Q: What does LDA (VASP) give for a Σ = 9 (114) CSL boundary in cobalt (second configuration) doped interstitially with C at both site 1 and site 3?
A: The ΔE_seg per defect is -0.127 eV and the GB energy is 1.10 J m⁻².

Task: estimate the r2SCAN result for the Cu Σ17(410) GB with C substituting for Cu at the small-volume site.
Answer: ΔE_seg per defect -0.335 eV, GB energy 0.776 J m⁻², GB expansion eGB 0.468 Å and grain boundary specific resistivity 0.5097 fΩ m²

Q: What does PET-MAD (a learned potential, unrelaxed) give for the C-on-Ge substitution with 3 Ni and 2 Ge neighbours in the film of the a-Ni₀.₅₀Ge₀.₅₀-on-Ge contact (site 1, sample 3)?
A: The ΔE_seg (bulk reference) is 0.103 eV.

Task: estimate the r²SCAN (VASP, four layers) result for oxygen on the (111) face of copper subjected to +3% strain.
Answer: E_ads(O) at 1/4 ML -1.85 eV, adsorption energy of oxygen on increasing the coverage from 1/4 to 1/2 ML -0.611 eV, E_ads(O) from 1/2 to 1 ML 0.813 eV, ΔΦ at 1/4 ML 0.97 eV and ω⊥ of adsorbed O at θ = 1/4 ML 448 cm^-1

Task: estimate the BEEF-vdW (Quantum ESPRESSO) result for O₂ on W(110) precovered with 1/4 ML O.
Answer: barrier to O₂ dissociation 0.00 eV, ΔE for dissociative adsorption of O₂ -7.71 eV and Φ before O₂ adsorption 5.07 eV

Q: What does r²SCAN (VASP, relaxed) give for Se at film void site 3 (neighbors Ti ×3, Ge ×3, Si ×2) in a-Ti₀.₅₀(Si,Ge)0.50/Si₀.₅Ge₀.₅ contact stack sample #5?
A: The ΔE_seg (bulk reference) is -2.70 eV, the ΦBn shift is 0.0508 eV and the dopant-induced volume change is 15.1 Å3.

Q: What does r²SCAN (CP2K, on a learned potential's structure) give for the O-decorated Σ11(113) Cu GB (interstitial positions 1 and 2 occupied)?
A: The grain boundary specific resistivity is 1.427 fΩ m².

Q: What does r²SCAN (VASP) give for O2 on Pt(111) at +3% strain, bare?
A: The barrier to O₂ dissociation is 0.00 eV, the ΔE for dissociative adsorption of O₂ is -3.02 eV and the Φ before O₂ adsorption is 5.72 eV.

Task: estimate the PET-MAD (a learned potential) result for an atom of antimony migrating along Si(0)–Si(II)–O at the model A (111) Si–SiO₂ interface (entry 20, 2.39 Å Si–Si bond, 135° Si–O–Si angle).
Answer: total-energy change for the migration step -1.07 eV and energy barrier for the hop 0.423 eV

Task: estimate the PET-MAD (a learned potential) result for a Σ = 3 (111) boundary in copper with sulfur occupying interstice 3 (3-fold cell).
Answer: ΔE_seg per defect -0.0903 eV, GB energy -0.0657 J m⁻² and GB expansion eGB 1.47 Å

Task: estimate the a tunnelling model on HSE06 + SOC result for substitutional In on Si site 2 of plane 3, with 4 Si nearest neighbors, in sample 1 of an amorphous Ti₀.₅₀Si₀.₅₀ contact to Si.
Answer: log10(contact resistivity in ohm-cm²) -8.78

Task: estimate the PET-MAD (a learned potential, unrelaxed) result for sample 4 of the contact of amorphous Ti₀.₅₀(Si,Ge)0.50 on Si₀.₅Ge₀.₅ with Ge replaced by Sb at plane 4, site 3 (1 Ge and 3 Si neighbours).
Answer: ΔE_seg (bulk reference) 0.0463 eV

Q: What does r²SCAN (VASP, four layers) give for oxygen on -3%-strained Ni_ML/Os(0001)?
A: The E_ads(O) at 1/4 ML is -2.83 eV, the adsorption energy of oxygen on increasing the coverage from 1/4 to 1/2 ML is -2.26 eV and the E_ads(O) from 1/2 to 1 ML is -0.932 eV.

Q: What does PET-MAD (a learned potential) give for Ru (112̄4) GB (form 2) + tight-site vacancy?
A: The ΔE_seg per defect is -1.88 eV, the GB energy is 1.99 J m⁻² and the GB expansion eGB is 0.308 Å.

Q: What does HSE06 give for Si hopping along Si¹⁺-Si¹⁺-O at a Si(111)/SiO2 interface, model A (entry 16: Si-Si 2.30 Å, Si-O-Si 135°) (remark: the structure didn't stay intact)?
A: The E_form vs. the atom in crystalline Si is 3.34 eV, the total-energy change for the migration step is -1.50 eV and the energy barrier for the hop is 0.903 eV.

Q: What does a tunnelling model on HSE06 + SOC give for Sb for Si in plane 4 (site 1, with 4 Si as neighbours) at a contact of amorphous Ti0.50Si0.50 on Si, sample 11?
A: The log10(contact resistivity in ohm-cm²) is -9.42.